DFT results

Crystal	System	Functional	Remark	Average interatomic distance in the bonds that stretch [Å]
α-cristobalite SiO2(101) with a single-silanol density of 4.9 nm⁻²	band of the C-O stretch of O bonded to C and Hf (mixed with the Hf-O stretch of O bonded to C and Hf; one mode per cell) at the reacting site after the step O-HfCl3* + tBuOH → O-HfCl2(OtBu)* + HCl (earlier: HfCl4 binds at O-H and loses Cl as HCl), computational cell 1.6 nm² in area	rev-vdW-DF2	the product may have lower forms	1.463